Calculated properties

1. CdZnSnGeO6 [R3], Al substituting for Sn, 1 in 4: GGA-PBE net spin moment of the cell 1 μB, largest spin moment on one atom 0.075 μB
2. ordered AlAs0.5Sb0.5 [Cm], neutral missing Sb atom (site 1 of 2), 32-atom supercell: GGA-PBE net spin moment of the cell 0.999 μB, largest spin moment on one atom 0.099 μB
3. Zn2CdMg3O6 [P3m1], N substituting for O (next to 3 Cd and 1 Mg), 4.17% N-doped: DFT-LDA net spin moment of the cell 1 μB, largest spin moment on one atom 0.424 μB
4. GaAlSeS [P3m1], Ge substituting for Ga (next to 1 Ga and 3 S), 1 in 8: HSE (remark: doubtful) net spin moment of the cell 0.500 μB, largest spin moment on one atom 0.099 μB
5. Cd2AsBr [P3m1], Sb substituting for Cd (4-fold site), 1 in 18: r²SCAN (remark: doubtful: the moment doesn't fit the electron count, so bands are partly filled on this k-mesh) net spin moment of the cell 2 μB, largest spin moment on one atom 0.454 μB
6. SiO2 [I4_1/amd], N substituting for O, 25% N-doped: DFT-LDA net spin moment of the cell 1 μB, largest spin moment on one atom 0.536 μB
7. YAgCs2F6 [Fm-3m], neutral missing Y atom, 40-atom supercell: WC (remark: doubtful: the moment doesn't fit the electron count, so bands are partly filled on this k-mesh) net spin moment of the cell 2.738 μB, largest spin moment on one atom 0.509 μB
8. LiNaAsPN4 [I-4], O substituting for N, on 1 of 16 sublattice sites: GGA-PBEsol net spin moment of the cell 1 μB, largest spin moment on one atom 0.110 μB